DFT results

LiBi4Nb3O14 (1 1 -1) [C2/c] by r2SCAN+rVV10 => surface energy 0.99 J/m2
Mg2Te3O8 (2 0 1) [C2/c] by r²SCAN => surface energy 0.49 J/m2
Ga3O3N (10-10) [R-3m] by r²SCAN (remark: may be polar) => surface energy 2.34 J/m2
tetragonal strontium tin oxide (0 0 1) [I4/mcm] by r²SCAN => surface energy 1.30 J/m2
Tl2Te3O7 (1 -1 1) [P-1] by r²SCAN => surface energy 0.19 J/m2
Sc4CoPt [I422], (301) surface by r²SCAN => surface energy 1.46 J/m2
thulium oxide iodide (TmOI) [P4/nmm], (0 0 1) surface by r2SCAN+D4 => surface energy 0.10 J/m2
Pb4TiO6 [Cc], (110) surface by r²SCAN => surface energy 0.32 J/m2